First-principles data

Formula & Space group & Case & Theory & Remark & Result \\
\hline
GaInSe$_2$ & - & 2D sheet & GGA-PBEsol & doubtful & CBM depth below vacuum 4.22 eV \\
Al$_4$Cu$_3$LiO$_8$ & #5 & (010) in-plane biaxial strain of -1.5% & rigid-ion Morse (force field) & - & V/N 9.6 Å^3/atom \\
Nb$_3$ZrO$_8$ & #25 & - & GGA-PBE & doubtful: it includes the strain energy of another functional's geometry & formation energy per atom -2.67 eV atom⁻¹ \\
Ga$_{12}$P$_6$BiSb$_4$As & #8 & - & GGA-PBEsol & - & avg. NN distance at the Ga site (4 neighbors) 2.498 angstrom \\